DFT results

C solute at the bcc W Σ17(530)[001] STGB, solute coverage 1.14 atoms/nm² by r²SCAN (remark: this method missed its lab check) → E_seg at the most stable site (reference: most stable site in bulk W, negative = bound) -2.83 eV
N diffusion along the coincidence interface of W(001) with TiN(001), matched at 8:9 surface cells, rotated by 45°, TiN strained by -0.2% and -0.2% by r²SCAN (remark: this method missed its lab check; an idealized interface; metastable, as the host can rebuild around the defect) → energy change on segregation from the lowest-energy site in bulk W (negative if energetically favourable) -3.40 eV